Calculated properties

## WC-type MoN in P-6m2
N12 results
near-Fermi-level density of states (DOS, window half-width ≈ 0.4 eV): 0.598 states/eV per atom

## Y6NiIn2 in P-62m, Zr substituting for Y (14-fold site), 1 in 18
PBEsol results
near-Fermi-level density of states (DOS, window half-width ≈ 0.4 eV): 1.270 states/eV per atom

## MgScIrNi in F-43m, Au substituting for Ir, 1 in 8
PBEsol results
near-Fermi-level density of states (DOS, window half-width ≈ 0.4 eV): 0.469 states/eV per atom

## tetragonal SnCd2SiAs4 in I-4, (1 0 0) surface, 6.0-Å-thick slab
r2SCAN results
EA: 3.77 eV

## tetragonal ZrCs2Br5I in I4mm, neutral Li at an interstitial site (Li_i), 36-atom host supercell
TASK results
total magnetic moment per cell: 1 μ_B
highest spin magnetic moment among all atomic sites: 0.346 μ_B

## Mo2Se3Te in Pm, W substituting for Mo (next to 2 Mo, 5 Se and 1 Te), 1 in 8
HSE06+D3(BJ) results
near-Fermi-level density of states (DOS, window half-width ≈ 0.4 eV): 0.150 states/eV per atom

## monoclinic Ba4As2ClI in P2/m, neutral Cl vacancy defect (Vac_Cl), 32-atom host supercell
HLE16 results
total magnetic moment per cell: 0.997 μ_B
highest spin magnetic moment among all atomic sites: 0.020 μ_B

## half-Heusler SnPtMn in F-43m
r2SCAN results
magnetization M: 1.28 Bohr magnetons per atom
measured: saturation moment per atom 1.17 μB (ground state)

## V3Mo2 in R-3m
PBEsol results
E_form: -0.12 eV atom⁻¹

## orthorhombic Nb6TaTi in Amm2, neutral H at an interstitial site (H_i), 32-atom host supercell
PBEsol results
near-Fermi-level density of states (DOS, window half-width ≈ 0.4 eV): 1.343 states/eV per atom

## rhombohedral NiPd3Se6 in R3, neutral Pd vacancy defect (Vac_Pd) (site 3 of 3), 30-atom host supercell
HSE06 results
near-Fermi-level density of states (DOS, window half-width ≈ 0.4 eV): 0.412 states/eV per atom

## Cu2ZnSnO4 in Pmm2, Mg substituting for Cu (site 1 of 2), 1 in 8
LDA results
total magnetic moment per cell: 0.000 μ_B
highest spin magnetic moment among all atomic sites: 0.000 μ_B